When IrZnGa2 [P4_2/mnm, tetragonal] is calculated with DFT-r2SCAN, the magnetic moment per atom is 0.00 μ_B/atom. We ran DFT-r2SCAN on SrNi4Si [Pnma] (remark: the magnetic order is undecided) and found that its magnetic moment per atom is 0.15 μ_B/atom. When Li5Ni6O9 [P1] is calculated with r²SCAN+U, the magnetic moment per atom is 0.15 μ_B/atom. We ran r²SCAN+U on Ni3Fe6TeO15 [R3, rhombohedral] and found that its magnetic moment per atom is 0.08 μ_B/atom. We ran r²SCAN+U on La2TbTiO6 [Pmc21] (remark: 4f moments left out) and found that its magnetic moment per atom is 0.00 μ_B/atom. When Sc4ZrN2 [P3m1] is calculated with DFT-r2SCAN (remark: the magnetic order is undecided), the magnetic moment per atom is 0.03 μ_B/atom. When NiSc2SbO6 [R3, rhombohedral] is calculated with r²SCAN+U+rVV10 (remark: the magnetic order is undecided), the magnetic moment per atom is 0.10 μ_B/atom. When Mn2FeS3 [P4/nmm, tetragonal] is calculated with DFT-r2SCAN, the magnetic moment per atom is 0.00 μ_B/atom. When La2O3 (lanthanum sesquioxide) [R32, rhombohedral] is calculated with DFT-r2SCAN, the magnetic moment per atom is 0.00 μ_B/atom. We ran DFT-r2SCAN on Sr2ZnGe [P2_1/m, monoclinic] and found that its magnetic moment per atom is 0.00 μ_B/atom. When Fe9B [P6_3/mmc, hexagonal] is calculated with DFT-r2SCAN, the magnetic moment per atom is 2.24 μ_B/atom. When CoGa6O [R-3m, rhombohedral] is calculated with DFT-r2SCAN, the magnetic moment per atom is 0.00 μ_B/atom.